Calculated properties

| Formula | Space group | Case | Functional | Remark | Result |
|---|---|---|---|---|---|
| a free-standing (001) film of 6 cation layers cut from polar orthorhombic (Pca21) Hf0.5Zr0.5O2 | - | polar axis c, Hf and Zr in alternate planes, 1×2 cell, with 1 × (O²⁻ added on the positive face and O²⁻ taken off on the negative face) per 53 Å² cell | r2SCAN+rVV10 | not checked against measurements; it may have no barrier to the lower form; only metastable | diagonal component of the surface stress tensor along the 5.04 Å cell edge (tension positive) -0.02 N/m; surface stress τ transverse to the 5.04 Å unit-cell edge (τ > 0 tensile) 1.63 N/m |
| SiO2/Si(001) (model 3) | - | Si atom (bonded to 3 O at 1.63 to 1.64 Å and 1 Si at 2.32 Å; bonded to the added O; 0.3 Å into the Si from the interface) at a regular Si-Si bond with added O (charge 0; 1.5 Å into the Si from the interface) in a stack | PBEsol ΔSCF on HSE06 geometries | atoms' shifts narrowly missed their lab check; one small model of the interface; the frozen core made Si's shifts 12% too large in test molecules | Si 2p binding energy shift with respect to the same atom without the defect 0.92 eV; Si 2p chemical shift due to initial-state effects, relative to the same atom in the defect-free system 0.43 eV; final-state (screening) contribution to the Si 2p binding energy shift relative to the same atom in the defect-free structure 0.49 eV |
| adsorbate-free Ni (111) facet | - | O atom (in ClMoO2; bonded to Mo, and to Ni of the surface) of reacted MoO2Cl2 (split into ClMoO2 (on Ni) and Cl (on Ni)), 1.20 nm⁻² coverage | RPBE ΔSCF on r2SCAN+rVV10 geometries | not checked against measurements; other products may be lower | O 1s binding energy shift relative to O bonded to Mo in gas-phase MoO2Cl2 (work function of the adsorbate-free surface added) -3.27 eV |
| β-Si3N4(0001) covered with NH2 (6.0 nm⁻²) and NH (6.0 nm⁻²) | - | band of the symmetric N-C stretch of CH3 bonded to N (one mode per cell) at the reacting site after the step N-Hf(NH2)(NMe2)2* + NH3 → N-Hf(NH2)2(NMe2)* + HNMe2 (earlier: Hf(NMe2)4 binds at N-H and loses NMe2 as HNMe2, then NH3 replaces the grafted group's NMe2 with NH2, releasing HNMe2), cell area 1.5 nm² | GGA-PBEsol | not checked against measurements; another conformer than in r2SCAN+rVV10; the product may have lower forms; rough, from few k-points | per-cell infrared absorption intensity summed over x and y in the surface plane 460 km/mol |
| Rh(111) (clean surface) | - | ordered monolayer of the carboxylic acid C13H10O2 (R-COOH → RCOO* + ½ H2, R = biphenyl-4-yl), Γ = 3.22 molecules nm⁻², 1/cell | rev-vdW-DF2 | this kind of calculation missed its lab check; such changes were mostly too negative | work-function modification Δϕ due to the coating -1.42 eV |
| gaseous Hf(NEtMe)4 | - | name: tetrakis(ethylmethylamido)hafnium (TEMAH) | binary-encounter-Bethe (BEB) theory on G0W0 levels//ωB97X-D3(BJ) | not checked against measurements | kiz (Maxwellian, Te = 2 eV) 2.2e-15 m³/s; kiz (Maxwellian, Te = 3 eV) 1.4e-14 m³/s; kiz (Maxwellian, Te = 5 eV) 8e-14 m³/s; kiz (Maxwellian, Te = 10 eV) 3.8e-13 m³/s |
| gaseous Ni(CH3CH(CH3)O)(tmeda)Cl | - | tmeda: tetramethylethylenediamine | ωB97M-V//ωB97X-D3(BJ) | - | ground-state spin multiplicity 3 |
| isolated Ga adatom on graphene | - | - | r2SCAN+rVV10 | - | nearest C neighbor distance in the transition-state geometry of the most favorable hop 2.36 Å; vertical distance above the clean surface's outermost atom at the saddle of the minimum-barrier hop 2.23 Å; net Bader charge at the saddle point of the lowest-energy hopping path 0.62 e; abs(ms) of the adatom from Hirshfeld partitioning, saddle point of the lowest-barrier hop 0.00 μ_B |
| bare Au(111) | - | ordered monolayer of the phosphonic acid C18H39O3P (R-PO(OH)2 → RPO3* + H2, R = octadecyl) | rev-vdW-DF2 | not checked against measurements; without the herringbone reconstruction; a small difference, which magnifies errors | reaction energy per additional molecule as coverage goes from 3.43 to 3.92 nm⁻² (negative if favourable) -0.3 eV; reaction energy per additional molecule as coverage goes from 3.92 to 4.58 nm⁻² (negative if favourable) -0.1 eV |
| amorphous HfO2/amorphous Al2O3 heterostructure | - | Al atom (bonded to 5 O at 1.74 to 2.03 Å; 3.1 Å from the defect's centre; 0.9 Å into the amorphous Al2O3 from the interface) at an O vacancy with added H (charge +1; 0.5 Å into the amorphous HfO2 from the interface) in a stack | r2SCAN ΔSCF on HSE06 geometries | atoms' shifts narrowly missed their lab check; one small model of the interface; includes a wider rearrangement of the stack; atoms move off their sites; the frozen core made Al's shifts 12% off in test molecules | Al 2p XPS peak shift toward higher binding energy from the average position inside the amorphous Al2O3 before the defect is introduced -0.25 eV |
| amorphous In-Ga-O with In:Ga = 1:2 | - | O atom (neighbours Ga at 1.78 Å (which has 3 O), Ga at 1.88 Å (5 O), Ga at 2.01 Å (5 O); 2.45 Å from the defect) at an O vacancy holding one H (charge +1; as H on metal; the missing O was bonded to 2 Ga; nearest metals Ga at 1.8 Å, Ga at 2.0 Å, Ga at 2.7 Å, In at 3.3 Å and In at 3.6 Å) | LAK on r2SCAN geometries | such values missed their lab check; a learned potential made the glass | C_Q (e²qQ/h) of ¹⁷O 3.96 MHz; asymmetry ηQ of the quadrupole coupling tensor 0.62 |
| MoP | P-6m2, no. 187 | Rh impurity, Δμi ≤ 0 and vacancy E_f ≥ 0 as the only bounds on the rich limits, no limits from other compounds | RPBE on r2SCAN geometries | not checked against measurements | Q_int (equilibrium, Mo-rich, from the most stable site) 5.10 eV; Q_int (equilibrium, P-rich, from the most stable site) 6.36 eV |
| aminated monoclinic HfO2(001), with 3.8 bridging NH2 and 3.8 bridging OH per nm² | - | recoil ejection of O from the surface, kick along the outward normal to the O atom, which has 3 O-Hf bonds to the surface and lies 2.63 Å below the highest atom, 1.06 nm² cell at 0 K | r²SCAN | not checked against measurements | unrelaxed removal energy of neutral O (all atoms fixed) 9.88 eV |
| clean GaSb(110) surface | - | etch step *Ga + *SbH2 + HBr(g) → *Ga-Br + SbH3(g) (HBr turning SbH2 into SbH3; once the site has reacted with 2 HBr), 1.58 nm² surface cell | rev-vdW-DF2//r2SCAN+rVV10 | not checked against measurements; a higher saddle may lie on the way; the barrier may be largely the molecule's release from another site; the saddle covers only a later part of the step | intrinsic activation barrier (referenced to the adsorbed reactants) 0.55 eV; transition-state energy minus the sum of the isolated reactant energies 0.05 eV |
| α-Al2O3 | R-3c, no. 167 | nitrogen-for-oxygen substitution (N_O), M_tot = 1 μ_B at q = 0, M_tot = 0 μ_B at q = -1 | HISS | such values missed their lab check | FWHM at 0 K of the luminescence from electron capture by a centre of charge 0 0.83 eV; emission FWHM at 0 K for hole capture in charge state -1 0.82 eV |
| C substituting for Si at the coincidence interface of C54 TiSi2(001) with Ti-terminated TiN(111) | - | one solute atom per 1.38 nm², matched at 7:19 surface cells, rotated by 4.2°, TiN strained by -3.1% and -3.6%, with a the shortest axis and c the longest | r²SCAN | not checked against measurements; an idealized interface, with no sites tried inside the TiN; may not be fully relaxed; the host has moments that may be an artifact; the interface was relaxed in a higher electronic state; the fracture surfaces are metastable; the conductor would break within itself first | free-surface segregation energy from its most stable form, off the lattice sites beside an empty Si site, in bulk TiSi2 (negative if bound) (solute on the TiN fracture surface) -2.42 eV |